Within PBEsol, a (10-10)-oriented Au1 In1 Sc1 surface (P-62m, #189) (17.6 Å film) is found to have a work function φ of 4.5 eV. Within r²SCAN+D3(BJ)-ATM, the As_S defect (site 3 of 5) in Cd3 Mg3 S5 Te1 (Cm, #8) (1 in 15) (remark: doubtful) is found to have a net magnetic moment of the simulation cell (spin only) of 1 μ_B. Cd2 Hg2 S3 Se5 Zn4 (Pm, #6) was studied in PET-OMAD-S (machine-learned potential), where its formation enthalpy equals -0.5 eV per atom. The (100) surface of Gd2S3-type Sc2O3 (Pnma) (5.6 Å film) was studied in HISS, where its calculated minimum direct band gap equals 6.086 eV. When bulk Sc2O3 (Ia-3) is measured, the band gap is 6.0 eV (approximate). Mg3Ge2 (P4/mbm) was studied in LAK, where its electronic density of states near the Fermi level (within about 0.4 eV) equals 0.265 states/eV per atom. a (11-20)-oriented Au2 Sb1 surface (P6_3/mmc, #194) (8.3 Å film) was studied in PET-OMAD-S (machine-learned potential), where its surface energy γ equals 0.9 J m⁻². A free-standing 2D crystal of Mo1 S10 Ta2 W2 (Cm, #8) (1 layer) was studied in r²SCAN+SOC, where its electron affinity χ equals 5.7 eV. Within r2SCAN, a (110)-oriented Bi1 Ca1 surface (P4/mmm, #123) (10.5 Å film) (remark: doubtful) is found to have an electronic density of states near the Fermi level (within about 0.2 eV) of 0.288 states/eV per atom. The neutral Sb_In defect (site 1 of 3) in Au4 Bi2 In3 Sb3 (Cm, #8) (36-atom cell, from the pure elements) was studied in PET-OMat-S (machine-learned potential) (remark: doubtful), where its formation energy equals 0.5 eV. Within r2SCAN, a (11-20)-oriented Fe1 La2 O6 Sn1 surface (R-3, #148) (5.8 Å film) (remark: not the ground state) is found to have an avg. NN distance r_NN of 2.046 Å, a geometric slab thickness excluding atomic radii of 4.803 Å and a shortest interatomic distance of 1.898 Å. Cl4 Hf1 I2 Tl2 (C2/m, #12) was studied in PBEsol, where its mass per unit volume equals 5.819 g/cm3, its avg. NN distance r_NN equals 2.711 Å, its unit-cell parameter a equals 13.24 Å, its lattice parameter b equals 7.016 Å, its cell parameter along the c axis equals 7.176 Å and its ∠(a, c) of the conventional cell equals 122.7 °. Within r²SCAN+rVV10+SOC, a (11-20)-oriented F6 In1 Zn1 surface (R-3, #148) (10.5 Å film) is found to have a work function φ of 10.3 eV. The Zn_Cu defect in Cu1 F1 H1 O1 (P2_1/c, #14) (1 in 8) was studied in r2SCAN, where its substitution energy E_sub equals -2.0 eV. Within HSE06, Ce1 Cu1 O1 Te1 (P4/nmm, #129) is found to have a net magnetization of 0.2 μB/atom. Within PBEsol, Al9 Pd2 Sr3 (Immm, #71) is found to have a K_0 of 57 GPa. Bi4 O7 (P-1, #2) was studied in MACE-MPA-0+D3(BJ) (machine-learned potential), where its formation enthalpy equals -1.4 eV per atom.